| crystal | symmetry | case | method | remark | result |
|---|---|---|---|---|---|
| layer of atomic N on the Al/Sc-terminated Al3Sc(111) surface | - | 4.6 nitrogen atoms per square nanometer | RPBE on rescaled rev-vdW-DF2 geometries | the same calculation in rev-vdW-DF2 missed its lab check on pure metals | mean adsorption energy per N atom (N taken from gaseous NH3 minus 3/2 H2, negative if exothermic) -0.22 eV |
| gaseous TiF4(PH3) | - | name: tetrafluoro(phosphine)titanium | binary-encounter-Bethe (BEB) theory on Hartree-Fock orbitals with an ωB97M-V threshold | not checked against measurements; Hartree-Fock's electronic state may differ from DFT's | total electron-impact ionization cross section at 100 eV 10.2 Å²; total electron-impact ionization cross section at 200 eV 9.06 Å²; total electron-impact ionization cross section at 500 eV 5.85 Å²; total electron-impact ionization cross section at 1000 eV 3.69 Å² |
| reaction MoOF4(g) + 3 HCOOH(g) → Mo(s) + 3 CO2(g) + H2O(g) + 4 HF(g) | - | - | CCSD(T) with measured sublimation enthalpies | - | ΔH_298K for the reaction -0.92 eV |
| rutile tin dioxide | - | substitutional hydrogen on the oxygen site, +1 charge state, 1 × 10²⁰ defects per cm³, excluding scattering by free carriers, isotropic average | HSE06 (partly with r2SCAN force constants) + T-matrix and Boltzmann transport | the same calculation in r2SCAN missed its lab check on dopants that give free carriers; the defect's scattering is probably a little low | κ_lat at 300 K with the defect modeled as a pure force-constant perturbation 30.3 W/(m·K) |
| aqueous cleavage of the Si-O bond of Si(OH)3-OSi(OH)3 (a cluster model of SiO2) by water (helped by acetic acid) | - | 3 extra explicit H2O, [etchant] = 1 M, associative alternative to the lowest pathway found | ωB97M-V/C-PCM//B3LYP-D4 | this method missed its lab check | ΔG‡ at 25 °C (maximum rise in G from the reactants or any prior minimum) 92.5 kJ/mol |
| w-aluminum nitride | - | phosphorus interstitial defect | DD-RSH-CAM | - | shortest P–N bond length, q = +5 1.65 angstrom; shortest P–N bond length, q = +3 1.71 angstrom; shortest P–N bond length, q = +1 1.72 angstrom; shortest P–N bond length, q = 0 1.64 angstrom; shortest P–N bond length, q = -1 1.71 angstrom |
| SiH3(NMe2) adsorbed on bare amorphous InGaZnO4 | - | coverage 0.86 per nm², intact | r2SCAN+rVV10 | one small patch, and a learned potential made the glass; at best metastable, as a reacted form is lower in r2SCAN+rVV10 | net QTAIM charge of the adsorbate 0.28 e; vacuum level shift upon adsorption -0.63 eV |
| otherwise H-terminated Si(001)-2×1 | - | band of the wag of SiH2 bonded to two Si (mixed with the bend of SiH bonded to Cl and two Si; one mode per cell) at the reacting site before the step Cl* + H* → HCl(g) (with both atoms from the first of two neighbouring top atoms that aren't dimerised (SiH-Cl and SiH-H); each site atom also has an outer H), 2.4 nm² surface cell | r2SCAN+rVV10 | - | contribution of the assigned motion to the band 64 % |
| bare Ru(0001) | - | Cl atom (in ClGe; bonded to Ge) of reacted GeCl4 (split into ClGe (on Ru) and 3 × Cl (on Ru)), coverage 0.99 per nm² | RPBE ΔSCF on r2SCAN+rVV10 geometries | its lab check passed, but had no case like this; other products may be lower; a charge-transfer final state, so the main line may lie higher | Cl 2p3/2 core-electron binding energy (CEBE) from E_F on a scale anchored to one measured line 198.33 eV |
| CH₄ on Si-terminated Mo₅Si₃(110) | - | - | optB88-vdW//rev-vdW-DF2 | the same calculation in rev-vdW-DF2 missed its lab check | chemisorption or physisorption energy (negative if bound) -0.19 eV |
| TiAl₃ (titanium trialuminide) | I4/mmm | substitutional lithium on the titanium site | r²SCAN | not checked against measurements | E_sol(Li), μ_Li = E_bulk(Li), μ_Ti = E_bulk(Ti) 1.70 eV |
| bare Ge(100), with buckled dimers (p(2×2)) | - | O atom (in CO; bonded to C) of reacted Mo(CO)6 (split into C5MoO5 (on Ge) and CO (on Ge)), coverage 0.78 per nm² | r2SCAN ΔSCF on r2SCAN+rVV10 geometries | its lab check passed, but had no case like this; other products may be lower; less sure, as electrons probably drifted into a level that the hole pulls down | O 1s core ionization energy (relative to the vacuum level of the surface with no adsorbate, calibrated using one experimental peak) 538.34 eV |
| reaction Rh(hfac)* → Rh* + hfac* on Rh(211) | - | hfac: hexafluoroacetylacetonate | optB88-vdW//rev-vdW-DF2 | the same calculation in rev-vdW-DF2 missed its lab check; the barrier may be too low, as DFT didn't follow the whole path; the saddle is mainly another motion than the bond's breaking | reaction barrier measured from the adsorbed reactant 0.70 eV |
| amorphous InGaZnO_x (In/Ga/Zn molar ratio 10/1/1) | - | Zn atom (bonded to 4 O; 2.62 Å from the defect) at interstitial H (charge -1; as a hydroxyl; nearest metals Ga at 2.4 Å, In at 2.4 Å, Zn at 2.6 Å, In at 2.8 Å and In at 3.1 Å) | LAK on r2SCAN geometries | such values missed their lab check; a learned potential made the glass; metals trap two of the electrons, and in HSE06 such forms are almost never as stable as charge +1; includes a lasting rearrangement of the glass | C_Q(⁶⁷Zn) 10.7 MHz |
| BN | F-43m | Co migration by the interstitial mechanism, path: the lowest for long-range travel, charge 0 | HSE | a rival form or path lies close; not checked against measurements | ΔV_m (> 0 if the migration barrier rises under compression) -1.1 Å^3; dE_m/dε for in-plane biaxial strain, (001) plane (ε > 0 in tension, min. over orientations) 26 meV/%; dE_m/dε for in-plane biaxial strain, (001) plane (ε > 0 in tension, max. over orientations) 81 meV/%; min. dE_m/dε over orientations (uniaxial stress ∥ [110], tensile ε > 0) -99 meV/%; largest (most positive) strain coefficient of the migration energy among orientations, under uniaxial tension along [110] 181 meV/% |
| Si₀.₅Ge₀.₅(100)(2×1) with two H per dimer (one on each atom) | - | etch step (*Ge)(*Si)Si(OH)2 + H2O(g) → (*Ge)Si(OH)3 + *SiH (H2O breaking the Si-Si back bond; once the site has reacted with 1 H2O), at the Si that starts bonded to O at 1.64, O at 1.65, Si at 2.36 and Ge at 2.41 Å, whose 2.36 Å bond breaks, 1.22 nm² cell | r2SCAN+rVV10 | not checked against measurements; one random arrangement of the alloy | adsorption energy ΔE_ads of the unreacted species (more negative = more strongly bound) -0.50 eV; relative energy of the product (separated reactants = 0) -0.96 eV |